Computed values

## Cd$_{6}$S$_{3}$Se$_{2}$Te [P31m, trigonal], uniaxial strain ∥ [1$\bar{1}$00]: +3%, transverse dimensions constant
LDA results
calculated smallest direct gap: 0.304 eV

## IrRu$_{3}$ [Pm$\bar{3}$m, cubic]
PBEsol results
energy of formation: 0.02 eV/atom